Simulation summary

r2SCAN meta-GGA gives an In atom (bonded to 6 O; 2.65 Å from the defect) at interstitial H (charge +1; as a hydroxyl; nearest metals Zn at 2.6 Å, In at 2.6 Å, In at 2.7 Å, Ga at 3.4 Å and Ga at 3.4 Å) in amorphous InGaZnO4 generated with a cooling rate of 270 K/ps (remark: not checked against measurements; a learned potential made the glass; without the cell's charged background, about 0.2 eV higher per unit of positive charge; with the core hole its sign may differ) an initial-state In 1s binding-energy shift (relative to its element's mean in the defect-free film) of -0.21 eV and an initial-state In 1s binding-energy shift (relative to the same atom without the defect) of 0.24 eV.

r²SCAN+rVV10//rev-vdW-DF2 gives CH2N(a) → HCN(a) + H(a) on the Si-terminated (10-12) face of NbSi2 (remark: the same calculation in rev-vdW-DF2 missed its lab check; the surface itself rearranges) an activation barrier from the adsorbed reactant of 1.32 eV.